First-principles data

At the r2SCAN+U level, MgZnFe4O8 [#216] shows a shear modulus μ of 74 GPa and a tensile modulus of 196 GPa.

At the r2SCAN+rVV10 level, Nb3Te2 [#139] shows a V/N of 22.6 Å^3/atom.